Calculated properties

monoclinic Au2Mn intermetallic (C2/m) by HSE06 -> density of states within about 0.4 eV of the Fermi energy 0.305 states/eV per atom, spin polarisation in the vicinity of the Fermi level -17.15 %, largest atomic spin magnetic moment 4.441 μ_B [measured: Au2Mn (tetragonal, I4/mmm): ordered moment = 3.04 μB (for Mn, 290 K)]
cubic titanium gold nitride Ti3AuN (Pm-3m), biaxially strained by +1% in the (001) plane by r²SCAN (remark: without LO-TO splitting) -> maximum zone-center phonon frequency (no LO-TO splitting) 667 cm⁻¹
rhombohedral LaFClI (R3m) by SevenNet-l3i5+D3(BJ) (machine-learned potential) (remark: without LO-TO splitting) -> maximum zone-center phonon frequency (no LO-TO splitting) 276 cm⁻¹
tetragonal Ru2CaGeAs (I4mm), biaxially strained by +0.5% in the (100) plane by PET-OMat-S (machine-learned potential) -> mean atomic volume 18.6 A^3/atom
tetragonal sodium cesium niobium oxide Na2CsNbO4 (I-42m), biaxially strained by -3% in the (001) plane by LDA -> mean atomic volume 16.4 A^3/atom
monoclinic gallium hafnium oxide Ga2Hf2O7 (C2/m) by PBEsol -> formation enthalpy -2.67 eV atom⁻¹
tetragonal lanthanum tantalum germanide LaTaGe (P4/nmm) by HSE06 -> density of states within about 0.2 eV of the Fermi energy 0.525 states/eV per atom
orthorhombic BAl3P2As2 (Pmm2) by PBEsol -> theoretical lowest direct bandgap 0.552 eV
MgSiPAs (I212121) by r²SCAN (remark: without LO-TO splitting) -> maximum zone-center phonon frequency (no LO-TO splitting) 464 cm⁻¹
tetragonal strontium silver fluoride SrAgF4 (I4/mcm) by PBEsol -> lowest ω_opt(Γ) (< 0 if imaginary) 76.67 cm⁻¹
tetragonal HfPdGa2 intermetallic (P4/mmm) by HISS (remark: without LO-TO splitting) -> maximum zone-center phonon frequency (no LO-TO splitting) 221 cm⁻¹
orthorhombic MnLi5 intermetallic (Cmmm) by PBEsol (remark: not the ground state) -> bulk modulus B0 19 GPa
ZrTi2N3 (P4/nmm) by PET-OMat-S (machine-learned potential) -> formation enthalpy -1.74 eV atom⁻¹
tetragonal InHf2Ti intermetallic (P4/mmm) by LDA -> mean atomic volume 19.5 A^3/atom
tetragonal Ga2ZnSiN4 (I-42m) by r²SCAN -> density 5.562 g/cm³, average nearest-neighbor distance ⟨dNN⟩ 1.835 Å, a-axis lattice constant 4.473 Å, unit-cell edge length c 8.623 Å, Si-site bond length averaged over the 4 nearest neighbours 1.751 Å
hexagonal Ti3Ta3Ge2Si (P-62m), using the Zr3Ti3Ge2Si cell parameters by HSE06 -> density of states within about 0.2 eV of the Fermi energy 0.465 states/eV per atom
tetragonal zirconium titanium indium boride ZrTi2InB (P4/mmm) by PBEsol -> ρ0λ within the basal plane 14.84 10⁻¹⁶ Ω m², out-of-plane (c-axis) ρλ product 15.35 10⁻¹⁶ Ω m², Poisson's ratio (Voigt–Reuss–Hill average) 0.215, longitudinal acoustic velocity (polycrystalline average) 6.433 km s⁻¹, polycrystalline transverse sound velocity 3.877 km s⁻¹, Debye temperature from elastic constants 495.6 K
monoclinic Pd4AuSn intermetallic (C2/m), +1.5% axial strain in the [001] direction by SOGGA -> mean atomic volume 15.6 A^3/atom
monoclinic magnesium vanadium oxide Mg3VO4 (P2/c), -3.6% (100) biaxial strain, out-of-plane dimension fixed by HSE06 (remark: doubtful: two programs disagree under PBEsol) -> energy relative to the unstrained structure 34.97 meV atom⁻¹
Li2TiF6 (P-31m) by G0W0+BSE -> binding energy Eb of the lowest-energy direct exciton 3.309 eV, energy of the lowest optically active exciton 7.013 eV, BSE refractive index at 589 nm 1.552
YPt2Cu (I4/mmm) by PBEsol -> ρ(300 K) 9.9 uOhm cm
Mg4ScAg (P4/mmm) by PBEsol (remark: without LO-TO splitting) -> maximum zone-center phonon frequency (no LO-TO splitting) 249 cm⁻¹
tetragonal platinum aluminum silicide PtAl4Si (P4/mmm) by r²SCAN+rVV10 -> formation enthalpy -0.50 eV atom⁻¹
monoclinic ordered ZnYCuAs1.5P0.5 (Cm) by PBEsol -> theoretical band-gap energy 0.00 eV